Simulation summary

Compound	Symmetry	System	Functional	Remark	Result
B1 magnesium oxide	-	palladium-on-magnesium substitution, charge +2, atom: O with 1 Pd at 2.03 Å and 5 Mg at 2.14 to 2.25 Å, 2.0 Å from the defect	PBEsol ΔSCF on r2SCAN geometries	such values missed their lab check; less sure, as charge may have moved towards the hole	ΔEB(O 1s) relative to the perfect crystal 1.42 eV
Al2O3 (amorphous) on Ga2O3(-201) (β phase)	-	O atom (bonded to 3 Al at 1.77 to 1.83 Å; 4.0 Å from the defect's centre; 3.0 Å into the amorphous Al2O3 from the interface) at an O vacancy (charge +2; 2.6 Å into the amorphous Al2O3 from the interface) in a stack	HSE06 ΔSCF	atoms' shifts narrowly missed their lab check; one small model of the interface; the glass has partly ordered; includes a wider rearrangement of the stack	O 1s chemical shift relative to the same atom in the absence of the defect 1.60 eV
α-cristobalite SiO2(101) with 4.9 single silanols per nm²	-	O atom (in C4H10GaO3; bonded to 2 O) of the adsorbed product of the step O-GaEt2* + O3 → O-GaEt(CH2CH2-OOOH)* (earlier: GaEt3 binds at O-H and loses Et as C2H6), coverage 0.61 per nm²	HSE06 ΔSCF on r2SCAN+rVV10 geometries	not checked against measurements; the product may have lower forms; less sure, as electrons probably drifted into a level that the hole pulls down	O 1s BE shift relative to gas-phase O3, O bonded to 2 O -6.96 eV
amorphous In-Zn oxide (In:Zn = 1:2)	-	O atom (neighbours Zn at 1.97 Å (which has 4 O), Zn at 2.05 Å (4 O), Zn at 2.07 Å (5 O), In at 2.10 Å (6 O)), defect-free, quenched sample 5	r2SCAN ΔSCF	not checked against measurements; a learned potential made the glass	EB(O 1s) − ⟨EB(O 1s, defect-free film)⟩ -0.28 eV
amorphous multicomponent oxide with In, Ga and Zn cations in a mole ratio of 1:2:1	-	O atom (neighbours Ga at 1.87 Å (which has 5 O), Ga at 1.88 Å (3 O), In at 2.08 Å (5 O); 2.57 Å from the defect) at an O vacancy (charge 0; the missing O was bonded to 1 In and 2 Ga; nearest metals Ga at 1.6 Å, Ga at 1.6 Å, In at 2.9 Å, Ga at 3.1 Å and Zn at 3.1 Å)	LAK ΔSCF on r2SCAN geometries	not checked against measurements; a learned potential made the glass	EB(O 1s) − ⟨EB(O 1s, defect-free film)⟩ -0.10 eV
non-crystalline Al2O3 layer over a non-crystalline InGaZnO4 underlayer	-	O atom (bonded to 1 H at 0.96 Å, 1 Zn at 2.20 Å and 1 In at 2.21 Å; bonded to the added H; 4.7 Å into the amorphous InGaZnO4 from the interface) at a Ga vacancy with added 2 H (charge -1; 2.3 Å into the amorphous InGaZnO4 from the interface) in a stack	HSE06 ΔSCF	atoms' shifts narrowly missed their lab check; one small model of the interface; includes a wider rearrangement of the stack; an unsure alignment; the passivant doesn't stay bonded at the defect	O 1s binding energy shift relative to the average inside the defect-free amorphous InGaZnO4 1.34 eV
tetragonal STO	#140	complex formed by interstitial hydrogen and a magnesium-on-titanium substitution, charge -1, atom: O with 1 H at 0.98 Å, 1 Mg at 2.08 Å, 1 Ti at 2.08 Å and 4 Sr at 2.63 to 3.00 Å, 1.0 Å from the defect	PBEsol ΔSCF on r2SCAN geometries	such values missed their lab check	oxygen 1s core-electron binding energy minus its value at the same site in the defect-free lattice 1.71 eV; O 1s binding energy minus its site-averaged value in the defect-free lattice 1.72 eV
orthorhombic Hf0.5Zr0.5O2 MIM structure (W(001) electrodes, O excess of 6.0 atoms/nm²)	-	O atom (bonded to 2 Zr at 2.02 to 2.20 Å and 1 W at 2.09 Å; 2.4 Å from the defect's centre; 1.8 Å into the orthorhombic Hf0.5Zr0.5O2 from the electrode's outer plane that the polarization points towards) at F on O's site (2.4 Å into the orthorhombic Hf0.5Zr0.5O2 from the electrode's outer plane that the polarization points towards) in a stack	r2SCAN ΔSCF	atoms' shifts narrowly missed their lab check; one small model of the interface; the stack has a lower, rebuilt form; the shift's zero is unsure by a few tenths of an eV	chemical shift of the O 1s line relative to its mean in defect-free orthorhombic Hf0.5Zr0.5O2 3 to 5.5 Å from the metal -0.42 eV
hydroxylated m-HfO2(-111) slab with 2.3 singly coordinated and 2.3 bridge-bonded OH groups per nm² of surface	-	O atom (bonded to C, and to Hf of the surface; one of 2 alike) of intact adsorbed Cr(CO)6, adsorbed at a surface density of 0.76 × 10¹⁴ per cm²	r2SCAN ΔSCF on r2SCAN+rVV10 geometries	not checked against measurements; a bond of the surface opens	ΔBE(O 1s) vs. O bonded to C in Cr(CO)6(g) -1.72 eV; O 1s binding-energy shift excluding final-state relaxation, relative to O bound to C in gaseous Cr(CO)6 -0.41 eV; O 1s core-level shift minus its initial-state part, relative to O bonded to C in gas-phase Cr(CO)6 -1.31 eV
non-crystalline Hf0.5Zr0.5O2 layer over a non-crystalline SiO2 underlayer	-	O atom (bonded to 1 H at 0.96 Å, 1 Si at 1.68 Å and 1 Hf at 2.24 Å; bonded to the added H; 1.6 Å into the amorphous SiO2 from the interface) at interstitial H (charge +1; 2.0 Å into the amorphous SiO2 from the interface) in a stack	r2SCAN ΔSCF on HSE06 geometries	atoms' shifts narrowly missed their lab check; one small model of the interface; includes this model's interface dipole; not converged with the cell's size	O 1s binding energy shift relative to the average inside the defect-free amorphous Hf0.5Zr0.5O2 3.79 eV
SiO2 on Si0.75Ge0.25(110) biaxially strained to the Si lattice constant	-	O atom (bonded to 1 Si at 1.60 Å and 1 P at 1.60 Å with an angle of 148°; bonded to the added P; 3.0 Å into the amorphous SiO2 from the interface) at a Si dangling bond (backed by three O) with P in place of the Si (charge 0; 4.3 Å into the amorphous SiO2 from the interface) in a stack	r2SCAN ΔSCF on HSE06 geometries	atoms' shifts narrowly missed their lab check; one small model of the interface	O 1s chemical shift relative to the same atom in the absence of the defect 0.01 eV
SiO2/GaN (polar faces)	-	O atom (bonded to 1 Si at 1.59 Å and 1 Ga at 1.80 Å with an angle of 126°; 4.1 Å from the defect's centre; 0.9 Å into the amorphous SiO2 from the interface at the Ga face (0001) of GaN) at an N vacancy with added O (charge 0; spin moment 1 μB; 1.4 Å into the GaN from the interface at the Ga face (0001) of GaN) in a stack	PBEsol ΔSCF on HSE06 geometries	atoms' shifts narrowly missed their lab check; one small model of the interface; the mean of any spin-split line	O 1s chemical shift relative to the same atom in the absence of the defect -0.85 eV
Al2O3 on Si(001)	-	O atom (bonded to 2 Al at 1.69 to 1.71 Å with an angle of 121°; 3.2 Å from the defect's centre; 2.4 Å into the amorphous Al2O3 from the interface) at a Si dangling bond (backed by two Si and one O) (charge 0; spin moment 1 μB; 0.6 Å into the Si from the interface) in a stack	HSE06 ΔSCF	atoms' shifts narrowly missed their lab check; one small model of the interface; the mean of any spin-split line	O 1s chemical shift relative to the same atom in the absence of the defect -0.09 eV
amorphous Al2O3 on amorphous InGaZn4O7	-	O atom (bonded to 1 H at 0.97 Å, 1 Al at 1.88 Å and 1 Zn at 1.92 Å; bonded to the added H; 0.3 Å into the amorphous Al2O3 from the interface) at an O vacancy with added 2 H (charge +4; 0.3 Å into the amorphous InGaZn4O7 from the interface) in a stack	r2SCAN ΔSCF on HSE06 geometries	atoms' shifts narrowly missed their lab check; one small model of the interface; includes a wider rearrangement of the stack; an unsure alignment; atoms move off their sites; the passivant doesn't stay bonded at the defect	O 1s binding energy shift relative to the average inside the defect-free amorphous Al2O3 2.41 eV
amorphous multicomponent oxide with In, Ga and Zn cations in a mole ratio of 1:3:6	-	O atom (neighbours Ga at 1.83 Å (which has 4 O), Zn at 1.85 Å (3 O), Zn at 2.01 Å (4 O); 2.59 Å from the defect) at an O vacancy (charge 0; the missing O was bonded to 2 Ga and 1 Zn; nearest metals Ga at 1.5 Å, Ga at 1.6 Å, Zn at 2.4 Å, Ga at 3.3 Å and Zn at 3.5 Å)	HSE06 ΔSCF on r2SCAN geometries	not checked against measurements; a learned potential made the glass	EB(O 1s) − ⟨EB(O 1s, defect-free film)⟩ 0.02 eV
surface-hydroxylated m-ZrO2(-111) (4.5 OH_br/nm²)	-	O atom (bonded to C, and to Zr of the surface) of intact adsorbed acetone, adsorbed at a surface density of 0.75 × 10¹⁴ per cm²	r2SCAN ΔSCF on r2SCAN+rVV10 geometries	not checked against measurements; a bond of the surface opens	core-level O 1s binding-energy shift (relative to O bonded to C in gaseous acetone) -2.51 eV; initial-state part of the O 1s shift (relative to O bonded to C in gaseous acetone) -0.40 eV; final-state (screening) part of the O 1s shift (relative to O bonded to C in gaseous acetone) -2.11 eV
non-crystalline Al2O3 layer over a non-crystalline SiO2 underlayer	-	O atom (bonded to 3 Al at 1.75 to 2.00 Å; 2.4 Å from the defect's centre; 3.0 Å into the amorphous Al2O3 from the interface) at an O vacancy with added 2 H (charge +4; 1.4 Å into the amorphous Al2O3 from the interface) in a stack	r2SCAN ΔSCF on HSE06 geometries	atoms' shifts narrowly missed their lab check; one small model of the interface; includes a wider rearrangement of the stack; an unsure alignment; the passivant doesn't stay bonded at the defect	O 1s chemical shift relative to the same atom in the absence of the defect 2.19 eV
(001)-oriented monoclinic HfO2 on amorphous SiO2	-	O atom (bonded to 1 H at 0.96 Å and 3 Hf at 2.18 to 2.25 Å; bonded to the added H; 5.9 Å into the monoclinic HfO2 from the interface) at interstitial H (charge +1; 5.6 Å into the monoclinic HfO2 from the interface) in a stack	r2SCAN ΔSCF on HSE06 geometries	atoms' shifts narrowly missed their lab check; one small model of the interface	O 1s chemical shift relative to the same atom in the absence of the defect 2.55 eV
hexagonal lanthana	#164	complex formed by an oxygen vacancy and an yttrium-on-lanthanum substitution, charge 0, on the O site with 6 La at 2.73 Å, atom: O with 5 La at 2.68 to 2.75 Å and 1 Y at 2.80 Å, 2.8 Å from the defect	PBEsol ΔSCF on r2SCAN geometries	such values missed their lab check	oxygen 1s core-electron binding energy minus its value at the same site in the defect-free lattice -0.06 eV; O 1s binding energy minus its site-averaged value in the defect-free lattice -0.32 eV
rhombohedral perovskite LAO	-	complex formed by interstitial hydrogen and a calcium-on-lanthanum substitution, charge 0, atom: O with 1 H at 0.99 Å, 2 Al at 1.95 to 2.05 Å and 3 La at 2.55 to 2.94 Å, 1.0 Å from the defect	PBEsol ΔSCF on r2SCAN geometries	such values missed their lab check	ΔEB(O 1s) relative to the perfect crystal 2.05 eV
monolayer WS2 capped with amorphous HfO2	-	O atom (bonded to 3 Hf at 2.04 to 2.23 Å; 4.4 Å from the defect's centre; 6.6 Å into the amorphous HfO2 from the interface) at an O vacancy (charge +2; 5.2 Å into the amorphous HfO2 from the interface) in a stack	r2SCAN ΔSCF on HSE06+D3(BJ) geometries	atoms' shifts narrowly missed their lab check; one small model of the interface; includes a wider rearrangement of the stack	O 1s chemical shift relative to the same atom in the absence of the defect 0.81 eV
non-crystalline ZrO2 layer over a non-crystalline Al2O3 underlayer	-	O atom (bonded to 3 Zr at 2.00 to 2.58 Å; 2.4 Å from the defect's centre; 5.4 Å into the amorphous ZrO2 from the other interface) at interstitial H (charge -1; 5.2 Å into the amorphous ZrO2 from the interface) in a stack	r2SCAN ΔSCF on HSE06 geometries	atoms' shifts narrowly missed their lab check; one small model of the interface; includes a wider rearrangement of the stack	O 1s chemical shift relative to the same atom in the absence of the defect -0.18 eV
amorphous HfO2 on amorphous In3GaZn2O8	-	O atom (bonded to 1 H at 0.96 Å, 1 Zn at 2.07 Å and 2 Hf at 2.28 to 2.53 Å; bonded to the added H; 0.3 Å into the amorphous In3GaZn2O8 from the interface) at N on O's site with added H (charge +6; 1.2 Å into the amorphous In3GaZn2O8 from the interface) in a stack	r2SCAN ΔSCF on HSE06 geometries	atoms' shifts narrowly missed their lab check; one small model of the interface; includes a wider rearrangement of the stack; atoms move off their sites	O 1s chemical shift relative to the same atom in the absence of the defect 2.46 eV
amorphous HfO2 on amorphous InGaZn4O7	-	O atom (bonded to 1 O at 1.44 Å, 1 In at 2.13 Å and 1 Hf at 2.34 Å; bonded to the added In; 1.3 Å into the amorphous HfO2 from the interface) at In on Hf's site (charge +1; 0.6 Å into the amorphous HfO2 from the interface) in a stack	HSE06 ΔSCF	atoms' shifts narrowly missed their lab check; one small model of the interface; includes a wider rearrangement of the stack	O 1s chemical shift relative to the same atom in the absence of the defect 2.91 eV
MIM structure with a monoclinic HfO2(010) dielectric, TiN(001) electrodes and 3.7 × 10¹⁴ cm⁻² of excess O	-	O atom (bonded to 1 Ti at 1.87 Å and 2 Hf at 2.07 to 2.27 Å; 2.0 Å from the defect's centre; 2.1 Å into the monoclinic HfO2(010) from the electrode's outer plane) at a Ti vacancy (in the electrode's outer plane) in a stack	LAK ΔSCF on r2SCAN geometries	atoms' shifts narrowly missed their lab check; one small model of the interface; includes a wider rearrangement of the stack; atoms move off their sites; the shift's zero is unsure by a few tenths of an eV	O 1s binding energy shift referenced to the average in defect-free monoclinic HfO2(010) at 3–5.5 Å from the metal 0.05 eV
non-crystalline Al2O3 layer over a non-crystalline In3GaZn2O8 underlayer	-	O atom (bonded to 1 Zn at 1.90 Å and 2 In at 1.99 to 2.08 Å; 2.9 Å from the defect's centre; 1.5 Å into the amorphous In3GaZn2O8 from the interface) at an O vacancy with added 2 H (charge +4; 2.3 Å into the amorphous In3GaZn2O8 from the interface) in a stack	r2SCAN ΔSCF on HSE06 geometries	atoms' shifts narrowly missed their lab check; one small model of the interface; includes a wider rearrangement of the stack; an unsure alignment; the passivant doesn't stay bonded at the defect; the defect has rebonded away from its first site	O 1s chemical shift relative to the same atom in the absence of the defect 0.46 eV
amorphous In-Ga-O with In:Ga = 1:1	-	O atom (neighbours Ga at 1.94 Å (which has 3 O), In at 2.13 Å (5 O), In at 2.17 Å (6 O); 2.64 Å from the defect) at an O vacancy holding one H (charge -1; as H on metal; the missing O was bonded to 2 In and 2 Ga; nearest metals Ga at 1.9 Å, In at 2.1 Å, In at 2.2 Å, Ga at 2.3 Å and Ga at 3.6 Å)	LAK ΔSCF on r2SCAN geometries	not checked against measurements; a learned potential made the glass; metals trap two of the electrons, and in HSE06 such forms are almost never as stable as charge +1; without the cell's charged background, about 0.2 eV higher per unit of positive charge	EB(O 1s) − ⟨EB(O 1s, defect-free film)⟩ -1.20 eV
(110) silicon with HfO2 over an interlayer of SiO2	-	O atom (bonded to 4 Hf at 2.11 to 2.35 Å; 2.1 Å from the defect's centre; 1.6 Å into the amorphous HfO2 from the SiO2/HfO2 interface nearest the channel's upper face) at an O vacancy (charge 0; 3.5 Å into the amorphous HfO2 from the SiO2/HfO2 interface nearest the channel's upper face) in a stack	PBEsol ΔSCF on HSE06 geometries	atoms' shifts narrowly missed their lab check; one small model of the interface	O 1s chemical shift relative to the same atom in the absence of the defect 0.08 eV; contribution of initial-state effects to the oxygen 1s XPS shift compared with the same atom without the defect 0.32 eV; O 1s chemical shift due to final-state effects, relative to the same atom in the defect-free system -0.24 eV
Ir(111) surface with a 1/4 ML (2×2) oxygen overlayer in fcc hollow sites	-	O atom (in C4CrO4; bonded to C; one of 3 alike) of reacted Cr(CO)6 (split into C4CrO4 (on Ir), CO2 (with O from the slab, with no bond to the surface) and CO (on Ir)), adsorbed at a surface density of 0.98 × 10¹⁴ per cm²	r2SCAN ΔSCF on r2SCAN+rVV10 geometries	not checked against measurements; other products may be lower	BE(O 1s) + Φ(adsorbate-free surface) − BE(O 1s, O bonded to C in Cr(CO)6 gas) -2.15 eV; O 1s BE shift, initial-state part (adsorbate-free surface WF added, reference: O bonded to C in gas-phase Cr(CO)6) -0.01 eV; electronic relaxation part of the work-function-corrected oxygen 1s XPS shift vs. O attached to C in Cr(CO)6 vapour (Φ of the adsorbate-free surface added) -2.14 eV
amorphous Ga-Zn-O with Ga:Zn = 1:2	-	O atom (of a hydroxyl; neighbours Ga at 2.02 Å (which has 4 O), Zn at 2.03 Å (4 O), Zn at 2.24 Å (5 O); H at 0.970 Å; 0.97 Å from the defect) at an O vacancy holding two H (charge +2; as one H on metal and a hydroxyl; the missing O was bonded to 1 Ga and 3 Zn; nearest metals Ga at 1.7 Å, Zn at 2.3 Å, Zn at 2.8 Å, Zn at 3.0 Å and Zn at 3.4 Å)	HSE06 ΔSCF on r2SCAN geometries	a learned potential made the glass; without the cell's charged background, about 0.2 eV higher per unit of positive charge	EB(O 1s) − ⟨EB(O 1s, defect-free film)⟩ 2.20 eV
non-crystalline La2O3 layer over a non-crystalline HfO2 underlayer	-	O atom (bonded to 3 La at 2.26 to 2.37 Å; 3.8 Å from the defect's centre; 6.2 Å into the amorphous La2O3 from the interface) at an O vacancy (charge +1; spin moment 1 μB; 3.5 Å into the amorphous La2O3 from the interface) in a stack	PBEsol ΔSCF on HSE06 geometries	atoms' shifts narrowly missed their lab check; one small model of the interface; the mean of any spin-split line	O 1s binding energy shift relative to the average inside the defect-free amorphous La2O3 -0.18 eV
amorphous In-Ga-O with In:Ga = 2:1	-	O atom (neighbours Ga at 1.93 Å (which has 6 O), Ga at 2.02 Å (5 O), In at 2.22 Å (6 O), In at 2.23 Å (6 O); 3.0 Å from the defect) at an O vacancy (charge +2; the missing O was bonded to 2 In and 1 Ga; nearest metals Ga at 2.0 Å, In at 2.2 Å, In at 2.6 Å, In at 3.0 Å and Ga at 3.4 Å)	r2SCAN ΔSCF	not checked against measurements; a learned potential made the glass; without the cell's charged background, about 0.2 eV higher per unit of positive charge	EB(O 1s) − ⟨EB(O 1s, defect-free film)⟩ -0.05 eV